{"formula": "BaZnIn", "sg": "No. 12", "xc": "r2SCAN+SOC", "D(E) averaged from about 0.4 eV below to about 0.4 eV above EF [states/eV per atom]": 0.634}
{"formula": "Hf2AlSiGe", "sg": "Cm", "xc": "r2SCAN+SOC", "D(E) averaged from about 0.4 eV below to about 0.4 eV above EF [states/eV per atom]": 0.362, "energy of mixing ΔE_mix (reference states: Hf₂AlSi₂ and Hf₂AlGe₂, both in space group Immm) [meV/atom]": 5.330}
{"formula": "MgPd₂Sb", "sg": "No. 71", "xc": "DFT (r2SCAN)", "D(E) averaged from about 0.4 eV below to about 0.4 eV above EF [states/eV per atom]": 0.303}
{"formula": "Sn₄Ge₂Si₃C₃", "sg": "No. 8", "xc": "DFT-LDA", "D(E) averaged from about 0.4 eV below to about 0.4 eV above EF [states/eV per atom]": 0.202}